First-principles data

substrate-free HfO2 film with a thickness of 8 cation layers, cut parallel to the (011) plane of the polar Pca21 crystal, 1 by 2 cell, polar axis c, positive face gains 3 F⁻ and negative face has as many O swapped out for F per 74 Å² cell
functional: r²SCAN+rVV10
remark: the same calculation in HSE06 missed its lab check; it may have no barrier to the lower form; only metastable; the k-mesh can miss a band edge
ionization energy from the bulk VBM at the positive polar surface: 7.65 eV
depth of the bulk valence band maximum below the vacuum level of the negative polar face: 7.03 eV

unsupported 10-cation-layer ZrO2 (110) slab cleaved from the monoclinic P21/c phase, nothing adsorbed on either face
functional: one-shot HSE06 on r²SCAN+rVV10 orbitals and geometries
remark: not checked against measurements; the k-mesh can miss a band edge
ionisation energy I (mean of top and bottom faces): 6.79 eV
electron affinity referenced to the mean vacuum level of the two surfaces: 1.46 eV
theoretical Eg (counting any surface states): 5.33 eV

freestanding Hf0.5Zr0.5O2 membrane with (110) faces and 6 cation layers, derived from the tetragonal P42/nmc polymorph, 3.6 x 3.6 x 5.2 Å reference cell for hkl, interleaved Hf and Zr planes, uncovered surfaces
functional: one-shot HSE06 on r²SCAN+rVV10 orbitals and geometries
remark: not checked against measurements; it may have no barrier to the lower form; only metastable; the k-mesh can miss a band edge
ionisation energy I (mean of top and bottom faces): 8.21 eV
electron affinity referenced to the mean vacuum level of the two surfaces: 3.19 eV
theoretical Eg (counting any surface states): 5.01 eV